| crystal | system | method | remark | thermochemical threshold energy at 0 K [eV] |
|---|---|---|---|---|
| gas-phase DEA reaction VCl3(NCO) + e⁻ → VCl2(NCO)⁻ + Cl | - | CCSD(T)//ωB97X-D3(BJ) | not checked against measurements; some of this molecule's thresholds have a large triples correction | 0.29 |
| the gas-phase dissociative electron attachment e⁻ + Nb(O)Et3 → NbEt3⁻ (rearranged) + O | - | PBE0-D3(BJ)//ωB97X-D3(BJ) | not checked against measurements | 7.12 |
| gas-phase dissociative electron attachment e⁻ + ZnMe(tBu) → Zn(tBu)⁻ + CH3 | - | CCSD(T)//ωB97X-D3(BJ) | not checked against measurements | 2.12 |
| gas-phase dissociative electron attachment e⁻ + Nb(O)H(OiPr)2 → Nb(O)H(OiPr)⁻ + OiPr | - | B2GP-PLYP-D3(BJ)//ωB97X-D3(BJ) | not checked against measurements; a ground state's spin is unsure | 4.11 |
| the gas-phase dissociative ionization e⁻ + NMe3 → NMe2⁺ (rearranged) + CH3 + 2 e⁻ | parent molecule: trimethylamine | CCSD(T)//ωB97X-D3(BJ) | - | 9.03 |
| the gas-phase dissociative electron attachment e⁻ + ZrF4(NCMe) → ZrF3(NCMe) + F⁻ | NCMe: acetonitrile | B2GP-PLYP-D3(BJ)//ωB97X-D3(BJ) | not checked against measurements | 3.05 |
| gas-phase dissociative electron attachment e⁻ + BMe2(OCH2CF3) → BMe2⁻ + OCH2CF3 | - | CCSD(T)//ωB97X-D3(BJ) | not checked against measurements | 5.82 |
| gas-phase ion-pair formation e⁻ + Cu(acac)(NMe3) → Cu(acac)⁻ + NMe3⁺ + e⁻ | acac: acetylacetonato | PBE0-D3(BJ)//ωB97X-D3(BJ) | not checked against measurements | 8.42 |
| Cr(CO)4(NH3)⁻ formation through loss of neutral CO in DEA to gaseous Cr(CO)5(NH3) | - | PBE0-D3(BJ)//ωB97X-D3(BJ) | not checked against measurements | 0.44 |
| NbF5⁻ formation through loss of neutral PH3 in DEA to gaseous NbF5(PH3) | - | CCSD(T)//ωB97X-D3(BJ) | not checked against measurements | -1.38 |
| gas-phase ion-pair formation e⁻ + La(NMe2)3 → La(NMe2)2⁺ + NMe2⁻ + e⁻ | - | PBE0-D3(BJ)//ωB97X-D3(BJ) | not checked against measurements | 7.47 |
| gas-phase ion-pair formation e⁻ + Co(CO)(NO)(thf) → Co(NO)(thf)⁻ (as loosely held pieces) + CO⁺ + e⁻ | thf: tetrahydrofuran | r²SCAN-D4//ωB97X-D3(BJ) | not checked against measurements | 15.80 |
| fragmentation of gaseous ZrCl3(OAc) into ZrCl3 and OAc⁻ upon electron capture | - | CCSD(T)//ωB97X-D3(BJ) | not checked against measurements | 2.19 |
| the gas-phase dissociative electron attachment e⁻ + CoCp(NCMe) → Co(NCMe) + Cp⁻ | NCMe: acetonitrile | r²SCAN-D4//ωB97X-D3(BJ) | not checked against measurements; a ground state's spin is unsure | 2.30 |
| the gas-phase dissociative ionization e⁻ + Te(NMe2)(OH) → Te(OH) + NMe2⁺ (rearranged) + 2 e⁻ | - | CCSD(T)//ωB97X-D3(BJ) | not checked against measurements | 7.78 |
| gas-phase dissociative ionization e⁻ + IrCp(vtms)(CO) → IrCp(vtms) + CO⁺ + 2 e⁻ | vtms: vinyltrimethylsilane | PBE0-D3(BJ)//ωB97X-D3(BJ) | not checked against measurements | 16.35 |